First-principles data

We ran DFT (r2SCAN) on the (130) surface of MgTa2N4 (Cmcm) and found that its surface energy γ is 1.49 J/m^2.
When HgRb4Se3 (Cc) is calculated with an optimally tuned hybrid with spin-orbit coupling, the theoretical VBM–CBM gap is 3.35 eV.
We ran r2SCAN+rVV10 on Sc3PbN (Pm-3m) and found that its density ρ is 6.68 g/cc, its E_coh is 5.34 eV per atom and its total density of states (TDOS) at E_F is 0.611 per eV per atom.
We ran the study of a defect (r2SCAN, against HSE06's band edges) on Pt on Ag's site in Ag3SbS4 (Pmn21) and found that its formation energy of the defect with the Fermi level at mid-gap, under growth conditions that favour it is 2.12 eV and its E_form (lowest-energy defect site, midgap E_F, growth conditions favouring the defect) is 2.12 eV.
When NiSSn (Pca21) is calculated with r2SCAN+rVV10, the modulus of rigidity is 67 GPa and the Young's modulus is 167 GPa.
We ran r2SCAN+rVV10 on C14 LuTc2 and found that its degree of elongation of the equilibrium particle shape is 1.02, its equilibrium morphology flatness is 1, its fraction of the Wulff shape covered by the predominant {hkl} family is 33 %, its average surface energy γ_avg of the Wulff particle is 2.51 J/m^2, its energy of formation for a particle 5 nanometres in size is 0.057 eV per atom and its sphericity Ψ of the equilibrium particle shape is 0.97.
When In2NiY (Cmcm) is calculated with DFT (r2SCAN), the density ρ is 7.60 g/cc, the ΔE vs. competing phases is -24 meV per atom, the E_coh is 3.92 eV per atom and the total density of states (TDOS) at E_F is 0.41 per eV per atom.
When the (01-12) surface of BiSc3Te2 (R-3m) is calculated with DFT (r2SCAN) (remark: on (01−12), next to Sc), the ΔE‡_diss(H2*, r²SCAN) is 0.17 eV, the energy of the H2 dissociation transition state with the r2SCAN functional is -0.07 eV and the final-state energy for H2 dissociation onto adjacent sites (r2SCAN) is -0.41 eV.
We ran hybrid DFT (HSE06) on Ag3AuIr4O32S8 (C2/m) and found that its mean atomic volume is 13.7 Å3/atom.
When a Nb5Ru(010) slab (Cmmm) is calculated with DFT (r2SCAN), the molecular N2 adsorption energy (DFT, r2SCAN) is -2.70 eV.
We ran hybrid DFT (HSE06) on Ag8In7PtSe8Te8 (P1) and found that its theoretical VBM–CBM gap is 0.40 eV.
We ran RPBE on a Se2Tb(001) slab (P4/nmm) and found that its carbon adsorption energy calculated with the RPBE functional is 5.25 eV.
When BaSn3 (P63/mmc) is calculated with r2SCAN+rVV10, the modulus of rigidity is 17 GPa and the Young's modulus is 44 GPa.
When NaP (P212121) is calculated with r2SCAN+rVV10, the density ρ is 2.16 g/cc, the ΔE vs. competing phases is 6 meV per atom and the E_coh is 2.86 eV per atom.
When BaRu3O9 (P21/m) is calculated with DFT (r2SCAN), the net spin moment is 0.00 μB per atom.
When a B5Cu3Pt9(10-10) slab (P-62m) is calculated with RPBE (remark: on the PtCu side of (10−10), next to Pt), the E_a(CH4(g) dissociative adsorption, RPBE) is 1.07 eV, the RPBE transition-state energy for CH4 dissociation is 1.07 eV and the final-state energy E_FS for CH4 dissociation (adjacent fragments, RPBE) is 0.29 eV.